binary-encounter-Bethe (BEB) theory on G0W0 levels//ωB97X-D3(BJ) run on gaseous SiF2(OiPr), name: difluoro(isopropoxo)silicon (remark: not checked against measurements) finished: peak position of the electron-impact ionization cross section = 87 eV
PBEsol on HSE06 geometries run on m-HfO2, Zr-C pair (Zr_{Hf}–C_{O}), charge -1, spin 1/2, on the O site with 4 Hf at a mean 2.20 Å, about C1 symmetry, nucleus: Hf with 6 O at 2.08 to 2.24 Å and 1 C at 2.21 Å, 2.21 Å from the atom with the most spin (remark: this charge is never the stable one) finished: Voronoi atomic spin population ρ = 0.000 electrons
r2SCAN+rVV10 run on individual Re atom on a free-standing 1H-WS2 membrane with a defect cut from its upper face by removing one W and three S atoms bonded to it, as adsorbed, incident from above finished: QTAIM charge of Re = 0.44 e, Hirshfeld-partitioned spin magnetization on Re = 0.70 μ_B, total magnetization = 1 μ_B, shortest Re–S distance d_min = 2.32 Å, shortest Re–W distance d_min = 2.93 Å
HISS run on β-Ga2O3 [C2/m, No. 12], vacancy-C pair (Va_{O}–C_{O}), O sites with 3 Ga ligands, mean bond length 1.91 Å, and 4 Ga ligands, mean bond length 2.01 Å, net spin moment 1 μB when the charge is -1 and 0 μB when it is -2, metastable geometry at charge -2 (remark: one charge is never the lowest (negative U); the host also self-traps holes; such values missed their lab check) finished: vertical emission energy for recombination of a valence band hole with the defect in charge state -2 = 3.43 eV